First-principles data

When vacant O site near the boundary between non-crystalline Al$_2$O$_3$ and non-crystalline InGaZnO$_4$ (2.0 Å into the amorphous Al2O3 from interface 2, total charge 0, reaction: the O vacancy + H2 → 2 H on its cations) is calculated with r²SCAN (remark: one path at one site in one model; may include a change elsewhere in the stack; only H's modes are counted, with one too many at the saddle; not checked against measurements), the ZPE correction to the forward barrier (H) is -0.126 eV, the zero-point energy correction to the forward activation energy, with deuterium is -0.089 eV, the zero-point energy correction to the reverse barrier for hydrogen is -0.152 eV, the zero-point vibrational energy correction to the reverse activation barrier, deuterium isotope is -0.108 eV, the ZPE correction to the reaction energy (H) is 0.026 eV and the ΔZPE of reaction for D is 0.018 eV.

We ran r²SCAN on an O vacancy near the amorphous-Al$_2$O$_3$/bixbyite-In$_2$O$_3$(001) interface (0.1 Å into the bixbyite In2O3 from interface 2, total charge +1, reaction: H in the O vacancy → the vacancy + H on a nearby anion) (remark: one path at one site in one model; may include a change elsewhere in the stack; only H's modes are counted; not checked against measurements) and found that its ZPE correction to the forward barrier (H) is -0.057 eV, its zero-point energy correction to the forward activation energy, with deuterium is -0.040 eV, its zero-point energy correction to the reverse barrier for hydrogen is -0.203 eV, its zero-point vibrational energy correction to the reverse activation barrier, deuterium isotope is -0.144 eV, its ZPE correction to the reaction energy (H) is 0.146 eV and its ΔZPE of reaction for D is 0.104 eV.

When a regular Zn-O bond near the interface of amorphous HfO2 on amorphous InGaZn4O7 (1.9 Å into the amorphous InGaZn4O7 from interface 2, total charge 0, reaction: Zn-O + H2 → Zn-H + H-O) is calculated with r²SCAN (remark: one path at one site in one model; may include a change elsewhere in the stack; only H's modes are counted; not checked against measurements), the ZPE correction to the forward barrier (H) is -0.036 eV, the zero-point energy correction to the forward activation energy, with deuterium is -0.025 eV, the zero-point energy correction to the reverse barrier for hydrogen is -0.111 eV, the zero-point vibrational energy correction to the reverse activation barrier, deuterium isotope is -0.079 eV, the ZPE correction to the reaction energy (H) is 0.076 eV and the ΔZPE of reaction for D is 0.053 eV.

We ran r²SCAN on an O dangling bond (backed by one Si) near the interface of SiO2 on the polar faces of 4H-SiC (3.3 Å into the amorphous SiO2 from interface 1, the Si face, (0001), of 4H-SiC against SiO2, total charge 0, reaction: O-H → bare O + H in a nearby bond) (remark: one path at one site in one model; the bonds that change differ from those named; only H's modes are counted; not checked against measurements) and found that its ZPE correction to the forward barrier (H) is -0.157 eV, its zero-point energy correction to the forward activation energy, with deuterium is -0.111 eV, its zero-point energy correction to the reverse barrier for hydrogen is -0.147 eV, its zero-point vibrational energy correction to the reverse activation barrier, deuterium isotope is -0.104 eV, its ZPE correction to the reaction energy (H) is -0.010 eV and its ΔZPE of reaction for D is -0.007 eV.

When vacant O site near the boundary between non-crystalline HfO$_2$ and non-crystalline In$_3$GaZn$_2$O$_8$ (0.0 Å into the amorphous HfO2 from interface 2, total charge 0, reaction: the O vacancy + H2 → 2 H on its cations) is calculated with r²SCAN (remark: one path at one site in one model; may include a change elsewhere in the stack; an end point may not be fully relaxed; only H's modes are counted; not checked against measurements), the ZPE correction to the forward barrier (H) is -0.114 eV, the zero-point energy correction to the forward activation energy, with deuterium is -0.081 eV, the zero-point energy correction to the reverse barrier for hydrogen is -0.058 eV, the zero-point vibrational energy correction to the reverse activation barrier, deuterium isotope is -0.041 eV, the ZPE correction to the reaction energy (H) is -0.056 eV and the ΔZPE of reaction for D is -0.040 eV.

We ran r²SCAN on an O vacancy near the interface of amorphous HfO2 on amorphous InGa3Zn2O8 (2.0 Å into the amorphous HfO2 from interface 2, total charge +2, reaction: H in the O vacancy + H on a nearby anion → the vacancy + H2) (remark: one path at one site in one model; the reactants have a lower arrangement; only H's modes are counted; not checked against measurements) and found that its ZPE correction to the forward barrier (H) is -0.129 eV, its zero-point energy correction to the forward activation energy, with deuterium is -0.092 eV, its zero-point energy correction to the reverse barrier for hydrogen is -0.061 eV, its zero-point vibrational energy correction to the reverse activation barrier, deuterium isotope is -0.043 eV, its ZPE correction to the reaction energy (H) is -0.069 eV and its ΔZPE of reaction for D is -0.049 eV.

We ran r²SCAN on a Ge dangling bond (backed by three Ge) near the interface of SiO2 on Ge(001) (0.7 Å into the Ge from interface 1, total charge +1, reaction: Ge-H + H on an anion → bare Ge + H2) (remark: one path at one site in one model; the reactants have a lower arrangement; only H's modes are counted; not checked against measurements) and found that its ZPE correction to the forward barrier (H) is -0.144 eV, its zero-point energy correction to the forward activation energy, with deuterium is -0.102 eV, its zero-point energy correction to the reverse barrier for hydrogen is -0.010 eV, its zero-point vibrational energy correction to the reverse activation barrier, deuterium isotope is -0.007 eV, its ZPE correction to the reaction energy (H) is -0.134 eV and its ΔZPE of reaction for D is -0.095 eV.

We ran r²SCAN on a Si dangling bond (backed by two Si and one Ge, a centre of the Pb family) near the interface of SiO$_2$ on biaxially strained Si$_{0.75}$Ge$_{0.25}$(001) (in-plane lattice constant of Si) (0.9 Å into the Si0.75Ge0.25 from interface 1, total charge 0, reaction: Si-H + HCl → Si-Cl + H2) (remark: one path at one site in one model; only H's modes are counted; not checked against measurements) and found that its ZPE correction to the forward barrier (H) is -0.064 eV, its zero-point energy correction to the forward activation energy, with deuterium is -0.045 eV, its zero-point energy correction to the reverse barrier for hydrogen is -0.021 eV, its zero-point vibrational energy correction to the reverse activation barrier, deuterium isotope is -0.015 eV, its ZPE correction to the reaction energy (H) is -0.043 eV and its ΔZPE of reaction for D is -0.031 eV.

When a regular O atom near the interface of amorphous SiO2 on amorphous InGaZnO4 (6.3 Å into the amorphous InGaZnO4 from interface 2, total charge +1, reaction: O-H → H on another O, sought towards the channel's middle) is calculated with r²SCAN (remark: one path at one site in one model; the end is hardly a minimum; only H's modes are counted; not checked against measurements), the ZPE correction to the forward barrier (H) is -0.143 eV, the zero-point energy correction to the forward activation energy, with deuterium is -0.101 eV, the zero-point energy correction to the reverse barrier for hydrogen is -0.111 eV, the zero-point vibrational energy correction to the reverse activation barrier, deuterium isotope is -0.078 eV, the ZPE correction to the reaction energy (H) is -0.032 eV and the ΔZPE of reaction for D is -0.023 eV.

When a near-interface N dangling bond back-bonded to two Si for Si$_3$N$_4$ on Si(001) (0.4 Å into the Si from interface 1, total charge 0, reaction: N• + H2 → N-H + H) is calculated with r²SCAN (remark: one path at one site in one model; the released atom ends up bonded, not free; the reactants have a lower arrangement; only H's modes are counted; not checked against measurements), the ZPE correction to the forward barrier (H) is -0.038 eV, the zero-point energy correction to the forward activation energy, with deuterium is -0.027 eV, the zero-point energy correction to the reverse barrier for hydrogen is -0.143 eV, the zero-point vibrational energy correction to the reverse activation barrier, deuterium isotope is -0.101 eV, the ZPE correction to the reaction energy (H) is 0.105 eV and the ΔZPE of reaction for D is 0.074 eV.

When a Si dangling bond (backed by two Si and one O) near the interface of SiO2 on Si(001) (1.2 Å into the Si from interface 1, total charge 0, reaction: Si• + HCl → Si-Cl + H) is calculated with r²SCAN (remark: one path at one site in one model; a route with other bond changes is lower; the released atom ends up bonded, not free; an end point may not be fully relaxed; more than one step, with one saddle converged; the path dips below its start; the path dips below its end; only H's modes are counted, with one too many at the saddle; not checked against measurements), the ZPE correction to the forward barrier (H) is -0.057 eV, the zero-point energy correction to the forward activation energy, with deuterium is -0.040 eV, the zero-point energy correction to the reverse barrier for hydrogen is -0.020 eV, the zero-point vibrational energy correction to the reverse activation barrier, deuterium isotope is -0.014 eV, the ZPE correction to the reaction energy (H) is -0.037 eV and the ΔZPE of reaction for D is -0.026 eV.

We ran r²SCAN on an As dangling bond backed by one As atom, one Ga atom and one In atom near the Al$_2$O$_3$ interface with the As-terminated (001) face of In$_{0.5}$Ga$_{0.5}$As (1.4 Å into the In0.5Ga0.5As from interface 2, the lower As-terminated (001) face of In0.5Ga0.5As against Al2O3, total charge 0, reaction: As• + H2 → As-H + H) (remark: one path at one site in one model; a route with other bond changes is lower; the released atom ends up bonded, not free; the end was held apart, and is no minimum; a doubtful saddle; no saddle lies above both ends; only H's modes are counted; not checked against measurements) and found that its ZPE correction to the forward barrier (H) is 0.023 eV, its zero-point energy correction to the forward activation energy, with deuterium is 0.017 eV, its zero-point energy correction to the reverse barrier for hydrogen is 0.000 eV, its zero-point vibrational energy correction to the reverse activation barrier, deuterium isotope is 0.000 eV, its ZPE correction to the reaction energy (H) is 0.023 eV and its ΔZPE of reaction for D is 0.017 eV.

When an O vacancy near the interface of amorphous Al2O3 on amorphous SiO2 (6.1 Å into the amorphous SiO2 from interface 1, total charge 0, reaction: among the atoms of Si-Si + H2, a step that breaks H-H and forms Si-H and Si-H) is calculated with r²SCAN (remark: one path at one site in one model; a more direct path may be much lower; may include a change elsewhere in the stack; only H's modes are counted; not checked against measurements), the ZPE correction to the forward barrier (H) is 0.038 eV, the zero-point energy correction to the forward activation energy, with deuterium is 0.027 eV, the zero-point energy correction to the reverse barrier for hydrogen is -0.112 eV, the zero-point vibrational energy correction to the reverse activation barrier, deuterium isotope is -0.079 eV, the ZPE correction to the reaction energy (H) is 0.150 eV and the ΔZPE of reaction for D is 0.106 eV.

We ran r²SCAN on a Si dangling bond (backed by three Si, a model of the Pb1 centre) near the interface of Si$_4$O$_5$N$_2$ on (001)-oriented Si (1.0 Å into the Si from interface 2, total charge 0, reaction: Si-H → bare Si + H in a nearby bond) (remark: one path at one site in one model; the products have a lower arrangement; only H's modes are counted; the same calculation in HSE06 missed its lab check) and found that its ZPE correction to the forward barrier (H) is -0.065 eV, its zero-point energy correction to the forward activation energy, with deuterium is -0.046 eV, its zero-point energy correction to the reverse barrier for hydrogen is -0.072 eV, its zero-point vibrational energy correction to the reverse activation barrier, deuterium isotope is -0.051 eV, its ZPE correction to the reaction energy (H) is 0.006 eV and its ΔZPE of reaction for D is 0.005 eV.

We ran r²SCAN on a •N=Si2 center near the Si$_3$N$_4$ interface with polar GaN surfaces (5.2 Å into the amorphous Si3N4 from interface 1, the Ga face, (0001), of GaN against Si3N4, total charge 0, reaction: N• + H2 → N-H + H) (remark: one path at one site in one model; only H's modes are counted; not checked against measurements) and found that its ZPE correction to the forward barrier (H) is -0.120 eV, its zero-point energy correction to the forward activation energy, with deuterium is -0.085 eV, its zero-point energy correction to the reverse barrier for hydrogen is -0.086 eV, its zero-point vibrational energy correction to the reverse activation barrier, deuterium isotope is -0.061 eV, its ZPE correction to the reaction energy (H) is -0.034 eV and its ΔZPE of reaction for D is -0.024 eV.

When near-interface O vacancy in Al$_2$O$_3$/GaN(0001) (1.1 Å into the amorphous Al2O3 from interface 2, the N face, (000-1), of GaN against Al2O3, total charge +1, reaction: H in the O vacancy → the vacancy + H on a nearby anion) is calculated with r²SCAN (remark: one path at one site in one model; only H's modes are counted; not checked against measurements), the ZPE correction to the forward barrier (H) is -0.080 eV, the zero-point energy correction to the forward activation energy, with deuterium is -0.057 eV, the zero-point energy correction to the reverse barrier for hydrogen is -0.173 eV, the zero-point vibrational energy correction to the reverse activation barrier, deuterium isotope is -0.123 eV, the ZPE correction to the reaction energy (H) is 0.093 eV and the ΔZPE of reaction for D is 0.066 eV.